DFT-r2SCAN predicts that MnRhPt2 (P4/mmm) has a mean Bader charge (Mn) of 1.07 e, a mean Bader charge (Rh) of -0.08 e and a mean Bader charge (Pt) of -0.49 e.
r²SCAN+U predicts that GaTiV2O6 (R3) has a mean Bader charge (Ga) of 1.99 e, a mean Bader charge (Ti) of 2.30 e, a mean Bader charge (V) of 1.80 e and a mean Bader charge (O) of -1.32 e.
DFT-r2SCAN predicts that Cs2LiLa(BO3)2 (Pbcm) has a mean Bader charge (Cs) of 0.86 e, a mean Bader charge (Li) of 0.90 e, a mean Bader charge (La) of 2.20 e, a mean Bader charge (B) of 2.38 e and a mean Bader charge (O) of -1.59 e.
DFT-r2SCAN predicts that ZrAgGaAl (Pmmm) has a mean Bader charge (Zr) of 1.27 e, a mean Bader charge (Ag) of -0.90 e, a mean Bader charge (Ga) of -0.63 e and a mean Bader charge (Al) of 0.26 e.
DFT-r2SCAN gives Zr2IrGa3 (Cm) a mean Bader charge (Zr) of 1.55 e, a mean Bader charge (Ir) of -1.87 e and a mean Bader charge (Ga) of -0.41 e.
DFT-r2SCAN predicts that SrCa2Zn4 (Immm) has a mean Bader charge (Sr) of 1.34 e, a mean Bader charge (Ca) of 1.31 e and a mean Bader charge (Zn) of -0.99 e.
DFT-r2SCAN predicts that Sr2PtRuO6 (C2/m) has a mean Bader charge (Sr) of 1.63 e, a mean Bader charge (Pt) of 1.51 e, a mean Bader charge (Ru) of 1.89 e and a mean Bader charge (O) of -1.11 e.
DFT-r2SCAN predicts that Ni15SnSb4 (P4/mmm) has a mean Bader charge (Ni) of -0.12 e, a mean Bader charge (Sn) of 0.56 e and a mean Bader charge (Sb) of 0.31 e.
DFT-r2SCAN predicts that Lu2Ni21B6 (Fm-3m) has a mean Bader charge (Lu) of 1.54 e, a mean Bader charge (Ni) of -0.06 e and a mean Bader charge (B) of -0.30 e.
DFT-r2SCAN gives ordered LaIn0.25Al0.75 (R-3m) a mean Bader charge (La) of 1.13 e, a mean Bader charge (In) of -1.09 e and a mean Bader charge (Al) of -1.14 e.
DFT-r2SCAN gives Nb2VMo8 (P1) a mean Bader charge (Nb) of 0.50 e, a mean Bader charge (V) of 0.61 e and a mean Bader charge (Mo) of -0.20 e.
DFT-r2SCAN predicts that PdSe (P42/mmc) has a mean Bader charge (Pd) of 0.22 e and a mean Bader charge (Se) of -0.22 e.
DFT-r2SCAN gives ScRhAuZn (F-43m) a mean Bader charge (Sc) of 1.64 e, a mean Bader charge (Rh) of -0.90 e, a mean Bader charge (Au) of -1.10 e and a mean Bader charge (Zn) of 0.36 e.
DFT-r2SCAN gives LaPuS3 (Pnma) a mean Bader charge (La) of 1.91 e, a mean Bader charge (Pu) of 1.84 e and a mean Bader charge (S) of -1.25 e.
DFT-r2SCAN gives La2Cu3AgSn4 (P-4m2) a mean Bader charge (La) of 1.52 e, a mean Bader charge (Cu) of -0.42 e, a mean Bader charge (Ag) of -0.54 e and a mean Bader charge (Sn) of -0.31 e.
DFT-r2SCAN predicts that MgZr5N6 (C2/m) has a mean Bader charge (Mg) of 1.73 e, a mean Bader charge (Zr) of 2.05 e and a mean Bader charge (N) of -1.99 e.